## CsRbAg2S6 [C2]
DFT (LDA) results
computed VBM–CBM gap: 1.35 eV

## Y<sub>2</sub>PtGa<sub>2</sub> [C2/m]
DFT (LDA) results
density of electronic states g(E) within roughly 0.2 eV on either side of the Fermi level: 0.664 states/eV per atom